DFT results

compound; symmetry; system; method; remark; result
Cu₂MgSiSSe₃(010) slab; Cm; 7.9 Å thick film; HSE12; -; theoretical Eg^dir 3.099 eV
PdAg₂F₄; P2₁/c; -; hybrid DFT (HSE06); doubtful; hole effective mass mh* harmonically averaged over directions 1.833 m_e
Al₃RuHf₂(101̄0) slab; P6₃/mmc; 9.0 Å thick film; vdW-DF-cx; doubtful: it includes the strain energy of another functional's geometry; surface formation energy 2.05 J m⁻²
Co₂Fe₈Si(100) slab; C2/m; 6.9 Å thick film; PBEsol+DMFT; -; "maximum dynamically screened moment of a d shell in the paramagnetic state 2.439 μ_B; largest unscreened (instantaneous) d-shell local moment 2.696 μ_B"
MAX-phase GaMo₂C; -; -; DFT (r2SCAN); -; density of states N(E) averaged over approximately EF ± 0.4 eV 0.549 states/eV per atom
Ga4AlP3Sb2; Cm; -; hybrid DFT (HSE06); -; minimum interatomic distance 2.356 angstrom
WSi₂C₃; P3m1; V_C× (next to 3 Si and 1 W), pure-element reservoirs, 24-atom supercell; hybrid DFT (HSE06); doubtful: it includes the strain energy of another functional's geometry; ΔEf 2.10 eV
GdScGe; I4/mmm; -; rMS-RPBEl; doubtful: it includes the strain energy of another functional's geometry; E_form -0.76 eV per atom
NbNiGe; Pnma; (100) surface, 6.2 Å film; DFT-LDA; -; density of states N(E) averaged over approximately EF ± 0.2 eV 1.186 states/eV per atom
AuLaBa₂; P4mm; -; DFT (r2SCAN); -; "unit cell dimension a 3.979 angstrom; lattice parameter c 10.82 angstrom; crystallographic density Dx 5.918 g/cm³; average nearest-neighbour interatomic distance 3.454 angstrom; minimum interatomic distance 3.141 angstrom"
Ca₂SiS₄; Ama2; -; AM05; -; "theoretical widest DOS gap near the Fermi level EF 3.075 eV; theoretical energy gap between occupied and unoccupied states 3.075 eV"
Rb2LiTiCl6; P-3m1; (10-10) surface, 6.0 Å film; SOGGA; -; electron work function 3.24 eV